Simulation summary

formula  space group  case  method  remark  electronic DOS in a window of about ±0.2 eV centered on the Fermi energy [states/eV per atom]
PbSi3  C2/m  constrained to the SnSi3 lattice  BLYP  doubtful  0.034